DFT results

crystal; symmetry; system; method; remark; result
MnPd₄AlB₂; P3̄m1; -; r2SCAN meta-GGA; -; "crystallographic density Dx 8.22 g/cm^3; energy above the lowest-energy combination of other phases 342 meV per atom; cohesive energy 4.64 eV per atom; electronic density of states at the Fermi level N(EF) 0.30 per eV per atom"
BaTiO; Cmcm; -; PET-OMat, harmonic, on a structure that the potential relaxed and DFT didn't; -; "frequency of the softest zone-centre optic mode with a machine-learning interatomic potential (negative when imaginary) -198 cm^-1; MLIP highest zone-center phonon frequency without the non-analytical correction 540 cm^-1; lowest phonon frequency at cell-doubling wavevectors from a machine-learning potential (negative if imaginary) -198 cm^-1; largest imaginary phonon frequency from a machine-learning potential (given as negative, 0 if none) -198 cm^-1; maximum phonon frequency (machine-learning potential) 584 cm^-1"
FrK2As; Fm-3m; (111) surface; r2SCAN meta-GGA; -; γ_surf 0.2 J/m^2
Y₂Ti₂Si₃; C2/c; -; r2SCAN meta-GGA; -; "maximum on-site magnetic moment 1.08 Bohr magnetons; magnetization 0.15 T; Fermi-level spin polarization magnitude 10 %; energy gain of the FM state over the most stable alternative spin configuration 5 meV per magnetic atom"
MgNi₃P₂; Amm2; -; r2SCAN meta-GGA; -; cell volume per atom 13 Å³/atom
Pd₅Te₃; R3; -; r2SCAN+rVV10; -; cell volume per atom 21 Å³/atom
Sr₂Cu₃Co₂N₃; Amm2; -; r2SCAN meta-GGA; the magnetic order is undecided; net spin moment 0.2 Bohr magnetons per atom
Co₄(CN₂)N₃; P4̄m2; -; r2SCAN meta-GGA; -; net spin moment 0.0 Bohr magnetons per atom
Ag₄WTe₄; P1̄; -; r2SCAN+rVV10; -; E_form -0.1 eV per atom
MgB₂O₄; C2/c; -; derived from r2SCAN and from diffusion Monte Carlo on cohesion (with LDA's fixed nodes); -; cohesive energy per unit volume from diffusion Monte Carlo 0.807 eV/Å³
Cs₅Au₆; P4/mmm; -; r2SCAN meta-GGA; -; occupied Au d-band center -3.90 eV
Co2Ru5; P-3m1; -; r2SCAN meta-GGA; -; "maximum on-site magnetic moment 2.00 Bohr magnetons; Fermi-level spin polarization magnitude 28 %"
Sn₃Bi₂; R3̄m; -; r2SCAN+rVV10; -; cell volume per atom 36 Å³/atom
CaNi₅N₄; P4/m; -; r2SCAN meta-GGA; -; cell volume per atom 12 Å³/atom
double perovskite Ba₂InNbO₆; -; -; HSE06 hybrid DFT; -; calculated VBM–CBM gap 5.1 eV
RbZnAlF₆; Imma; -; HSE06 hybrid DFT; -; calculated Eg (direct) 7.33 eV
HgGeMoBr6; C2/m; -; r2SCAN+rVV10; -; E_form -0.6 eV per atom
KTaS₄; P3₁; -; r2SCAN meta-GGA; -; cell volume per atom 37 Å³/atom
2H-TaSe₂; P6₃/mmc; no spin; r2SCAN+rVV10; -; E_form -0.9 eV per atom
ReMnGe₂; R3; -; r2SCAN meta-GGA; -; net spin moment 0.0 Bohr magnetons per atom
KNaHgSn; P2₁/m; -; r2SCAN+rVV10; -; bulk modulus 19 GPa
YFeOs; Imma; -; r2SCAN meta-GGA; -; cell volume per atom 17 Å³/atom
Sr₃Y₂Si₃; Pbam; -; r2SCAN meta-GGA; -; "crystallographic density Dx 3.56 g/cm^3; cohesive energy 3.95 eV per atom; electronic density of states at the Fermi level N(EF) 0.101 per eV per atom"
LaCuTc₂O₆; P4₂/nmc; -; r2SCAN+U; -; cell volume per atom 12 Å³/atom